Computed values

compound	space group	system	functional	remark	result
Al$_2$Ga$_2$InP$_5$	C222$_1$	-	DFT (r2SCAN)	-	electron effective mass 0.36 m_e
Pb$_2$Sn$_2$Zn$_2$Ba$_3$	Cm	-	DFT (PBEsol)	-	density of states within about 0.2 eV of the Fermi level 0.285 states/eV per atom
ZnH$_{12}$TeO$_9$	R3	-	MACE-MPA-0 (machine-learned potential)	without LO-TO splitting	highest zone-center phonon 3240 cm-1
Al$_3$In$_3$P$_2$As$_4$	P3m1	-	evGW0@r²SCAN	-	onset of strong absorption (10 per μm) 2.813 eV; reflectance at 589 nm 28.78 %; refractive index at 589 nm 3.308; extinction coefficient at 589 nm 0.139; refractive index at 193 nm 1.763; extinction coefficient at 193 nm 2.889
Mn3FeCo4	P4/mmm	-	hybrid DFT (HSE06)	-	density of states within about 0.2 eV of the Fermi level 0.532 states/eV per atom; spin polarisation near the Fermi level -55.18 %; largest spin moment on one atom 3.478 μB
theta-CuAl$_2$	-	-2.25% strain applied along the [100] axis	DFT (r2SCAN)	-	density of states within about 0.2 eV of the Fermi level 0.318 states/eV per atom; energy relative to the unstrained cell 3.282 meV/atom; uniaxial stress, positive in tension -3.265 GPa
Ga$_2$In$_2$SSe$_3$	Pm	-	r²SCAN+rVV10	-	electron effective mass 0.18 m_e
AlIn$_3$Sb$_2$As$_2$	P3m1	-	hybrid DFT (HSE06)	-	formation energy -0.30 eV/atom
Pb2MgZnS4	Pm	on the lattice of Pb2MgZnSe4	DFT (PBEsol)	doubtful: a control may not isolate what it is meant to, or may not be quite as described	theoretical band gap 1.95 eV
Ti$_4$MgCaO$_{10}$	Amm2	-0.5% strain applied along the [001] axis	DD-r²SCANH	-	theoretical band gap 6.11 eV
BaMoS4	I41/a	-	PET-MAD-S 1.6 (machine-learned potential)	-	elastic constant C11 47.56 GPa; elastic constant C12 26.08 GPa; elastic constant C13 23.81 GPa; elastic constant C33 46.47 GPa; elastic constant C44 11.14 GPa
Rb$_2$GeClBr$_5$	I4mm	lattice fixed to that of Cs$_2$GeClBr$_5$	DFT (PBEsol)	doubtful	hole mass (harmonic mean over directions) 1.151 m_e